{"compound": "Mg2Cd2Zn2Te5S", "space_group": "C2", "method": "TASK", "directional harmonic mean hole mass ⟨1/mh*⟩⁻¹ [m₀]": 0.431}
{"compound": "Sn3Pt2S8Se2", "space_group": "P3m1", "method": "optPBE-vdW", "directional harmonic mean hole mass ⟨1/mh*⟩⁻¹ [m₀]": 1.806}
{"compound": "ordered In0.75Ga0.25SbSe", "space_group": "Cm", "method": "rVV10", "directional harmonic mean hole mass ⟨1/mh*⟩⁻¹ [m₀]": 0.837, "modulus of rigidity (Hill average) [GPa]": 9.89, "aggregate Young's modulus Y (VRH) [GPa]": 25.86, "Γ-point frequency of the computational cell's topmost phonon branch [cm⁻¹]": 218.8, "ΔE_mix vs. Pm InSbSe and Pm GaSbSe [meV per atom]": 5.346, "νH": 0.308}
{"compound": "LaY2Tl3S3TeSe2", "space_group": "Cm", "method": "HSE", "directional harmonic mean hole mass ⟨1/mh*⟩⁻¹ [m₀]": 0.372, "ΔE_mix vs. Cm La3Tl3S3TeSe2 and Cm Y3Tl3S3TeSe2 [meV per atom]": 5.653}
{"compound": "K2CaCdP2", "space_group": "P-4m2", "method": "r²SCAN", "remark": "doubtful", "directional harmonic mean hole mass ⟨1/mh*⟩⁻¹ [m₀]": 0.959}
{"compound": "KNaPbHgCl6", "space_group": "R3", "method": "DFT-LDA", "directional harmonic mean hole mass ⟨1/mh*⟩⁻¹ [m₀]": 1.001}
{"compound": "SbN2F5", "space_group": "Immm", "method": "PBEsol+D3", "remark": "doubtful: it relaxed to a cell whose proportions differ from the given one's by over 8%", "directional harmonic mean hole mass ⟨1/mh*⟩⁻¹ [m₀]": 4.687}
{"compound": "ScBi3S6", "space_group": "R-3", "method": "r²SCAN", "directional harmonic mean hole mass ⟨1/mh*⟩⁻¹ [m₀]": 1.010}
{"compound": "NaAlSe2", "space_group": "R3m", "method": "GGA-PBEsol", "directional harmonic mean hole mass ⟨1/mh*⟩⁻¹ [m₀]": 0.547, "modulus of rigidity (Hill average) [GPa]": 26.33, "aggregate Young's modulus Y (VRH) [GPa]": 67.29, "C11 [GPa]": 109.2, "C12 [GPa]": 36.19}
{"compound": "Sr2AsBr", "space_group": "R-3m", "method": "GGA-PBEsol", "directional harmonic mean hole mass ⟨1/mh*⟩⁻¹ [m₀]": 0.543, "modulus of rigidity (Hill average) [GPa]": 18.71, "aggregate Young's modulus Y (VRH) [GPa]": 46.60, "C11 [GPa]": 62.48, "C12 [GPa]": 18.79}
{"compound": "MgGa2Te3Se", "space_group": "P1", "method": "DFT-LDA", "directional harmonic mean hole mass ⟨1/mh*⟩⁻¹ [m₀]": 0.301}
{"compound": "SrAl2Se4", "space_group": "P4/nbm", "method": "r²SCAN", "directional harmonic mean hole mass ⟨1/mh*⟩⁻¹ [m₀]": 0.760, "modulus of rigidity (Hill average) [GPa]": 21.28, "aggregate Young's modulus Y (VRH) [GPa]": 52.81, "C11 [GPa]": 50.44, "C12 [GPa]": 21.82, "C13 [GPa]": 17.63}